First-principles data

## MgGeF6 in No. 148
r2SCAN results
optical permittivity ε_opt: 2.00
wavenumber of the lowest optical phonon at the Γ point: 119 1/cm
maximum phonon frequency ω_max at Γ (with NAC): 715 1/cm

## Li2MoO3S in No. 31
r2SCAN results
optical permittivity ε_opt: 3.34

## Pb3GeS4 in No. 2
r2SCAN results
optical permittivity ε_opt: 10.48
wavenumber of the lowest optical phonon at the Γ point: 33 1/cm
maximum phonon frequency ω_max at Γ (with NAC): 289 1/cm

## YB3O6 in No. 5
r2SCAN results
optical permittivity ε_opt: 2.68
wavenumber of the lowest optical phonon at the Γ point: 130 1/cm
maximum phonon frequency ω_max at Γ (with NAC): 1564 1/cm

## KC4N3 in No. 2
r2SCAN results
optical permittivity ε_opt: 2.32
wavenumber of the lowest optical phonon at the Γ point: 40 1/cm
maximum phonon frequency ω_max at Γ (with NAC): 2287 1/cm

## PbF2 in No. 164
r2SCAN results
optical permittivity ε_opt: 3.44
lab value: PbF2 (phase not stated): electronic permittivity 3.08

## NaICl4 in No. 124
r2SCAN results
optical permittivity ε_opt: 3.72
frequency of the lowest-lying optical mode: -22 1/cm
maximum phonon frequency ω_max at Γ (with NAC): 304 1/cm

## Cu2CdTiSe4 in No. 121
r2SCAN results
optical permittivity ε_opt: 10.70

## Na2Be3O4 in No. 5
r2SCAN results
optical permittivity ε_opt: 2.71
frequency of the lowest-lying optical mode: 143 1/cm
maximum phonon frequency ω_max at Γ (with NAC): 1120 1/cm
1/ε∞ − 1/ε_0: 0.244

## Mg(BF4)2 in P1
r2SCAN results
optical permittivity ε_opt: 1.88

## Sc16O21 in No. 2
r2SCAN results
optical permittivity ε_opt: 7.68
frequency of the lowest-lying optical mode: 96 1/cm
maximum phonon frequency ω_max at Γ (with NAC): 691 1/cm
maximum principal value of the scandium Born effective charge tensor: 7.13 e
maximum refractive index n over all polarization directions: 3.13

## ZrVO3(PO4) in No. 147
PBEsol results
optical permittivity ε_opt: 3.37
wavenumber of the lowest optical phonon at the Γ point: 31 1/cm
maximum phonon frequency ω_max at Γ (with NAC): 1150 1/cm
maximum principal value of the zirconium Born effective charge tensor: 7.79 e
maximum refractive index n over all polarization directions: 1.84

## Nb2O5 in Cm
PBEsol results
optical permittivity ε_opt: 5.07
wavenumber of the lowest optical phonon at the Γ point: 31 1/cm
maximum phonon frequency ω_max at Γ (with NAC): 994 1/cm
maximum principal value of the niobium Born effective charge tensor: 10.51 e
maximum refractive index n over all polarization directions: 2.30

## Li2CN2 in No. 166
r2SCAN results
optical permittivity ε_opt: 2.81
wavenumber of the lowest optical phonon at the Γ point: 197 1/cm
maximum phonon frequency ω_max at Γ (with NAC): 2226 1/cm

## Rb2AuAs in No. 63
r2SCAN results
optical permittivity ε_opt: 6.15

## Na2HfF6 in No. 136
r2SCAN results
optical permittivity ε_opt: 1.95
wavenumber of the lowest optical phonon at the Γ point: 38 1/cm
maximum phonon frequency ω_max at Γ (with NAC): 595 1/cm

## Ag2PbBr4 in No. 65
r2SCAN results
optical permittivity ε_opt: 4.83
frequency of the lowest-lying optical mode: 13 1/cm
maximum phonon frequency ω_max at Γ (with NAC): 145 1/cm
frequency ω for in-phase motion of silver and its periodic copies: 57 1/cm

## BiAlO3 in No. 99
r2SCAN results
optical permittivity ε_opt: 5.23
wavenumber of the lowest optical phonon at the Γ point: -31 1/cm
maximum phonon frequency ω_max at Γ (with NAC): 779 1/cm

## K2SnF6 in P31c
r2SCAN results
optical permittivity ε_opt: 1.99
wavenumber of the lowest optical phonon at the Γ point: 42 1/cm
maximum phonon frequency ω_max at Γ (with NAC): 592 1/cm
average frequency of the IR-active modes: 113 1/cm

## InBr in No. 63
r2SCAN results
optical permittivity ε_opt: 6.84
wavenumber of the lowest optical phonon at the Γ point: 20 1/cm
maximum phonon frequency ω_max at Γ (with NAC): 139 1/cm
average frequency of the IR-active modes: 36 1/cm
lab value: electronic permittivity 6.5

## SrPb2Se3 in No. 164
r2SCAN results
optical permittivity ε_opt: 9.42

## TlHgBr3 in No. 62
r2SCAN results
optical permittivity ε_opt: 5.04

## Pb2SnClF5 in No. 8
r2SCAN results
optical permittivity ε_opt: 3.91

## TaNbB2O8 in I-4m2
r2SCAN results
optical permittivity ε_opt: 5.12
wavenumber of the lowest optical phonon at the Γ point: 156 1/cm
maximum phonon frequency ω_max at Γ (with NAC): 1154 1/cm

## ReO3-type CaHfF6
r2SCAN results
optical permittivity ε_opt: 1.88
frequency of the lowest-lying optical mode: 17 1/cm
maximum phonon frequency ω_max at Γ (with NAC): 641 1/cm
maximum refractive index n over all polarization directions: 1.37
maximum principal value of the hafnium Born effective charge tensor: 4.43 e

## K3Sc2V3O12 in No. 230
PBEsol results
optical permittivity ε_opt: 4.08
wavenumber of the lowest optical phonon at the Γ point: 75 1/cm
maximum phonon frequency ω_max at Γ (with NAC): 918 1/cm
width of the range with a negative dielectric constant within the 770–1250 cm⁻¹ window: 124 1/cm

## BaZnB2O5 in No. 5
r2SCAN results
optical permittivity ε_opt: 2.87
wavenumber of the lowest optical phonon at the Γ point: 102 1/cm
maximum phonon frequency ω_max at Γ (with NAC): 1472 1/cm
average frequency of the IR-active modes: 157 1/cm

## Bi2MoO6 in No. 41
r2SCAN results
optical permittivity ε_opt: 5.79
wavenumber of the lowest optical phonon at the Γ point: -38 1/cm
maximum phonon frequency ω_max at Γ (with NAC): 953 1/cm

## LuIn4P5S20 in C2
r2SCAN results
optical permittivity ε_opt: 5.33

## LiInTe2 in No. 156
r2SCAN results
optical permittivity ε_opt: 8.60

## LuSbO4 in No. 15
r2SCAN results
optical permittivity ε_opt: 4.17
wavenumber of the lowest optical phonon at the Γ point: 106 1/cm
maximum phonon frequency ω_max at Γ (with NAC): 763 1/cm
average frequency of the IR-active modes: 219 1/cm

## corundum-type Ga2O3
r2SCAN results
optical permittivity ε_opt: 4.01
wavenumber of the lowest optical phonon at the Γ point: 158 1/cm
maximum phonon frequency ω_max at Γ (with NAC): 704 1/cm
average frequency of the IR-active modes: 319 1/cm
lab value: electronic permittivity 3.69 (α, corundum)